Simulation summary

| compound | space group | case | theory | (ρλ)_c [10⁻¹⁶ Ω m²] |
|---|---|---|---|---|
| NiAuTe | P4/nmm | - | r2SCAN | 14.02 |
| SrCu2Al3 | P6/mmm | on the lattice of SrAg2Al3 | PBEsol | 14.66 |
| ZrTiZn | P4/nmm | using the ZrTiCu cell parameters | PBEsol | 18.55 |
| Ta2VMo3 | P4/mmm | on the lattice of Ta2NbMo3 | r2SCAN | 8.137 |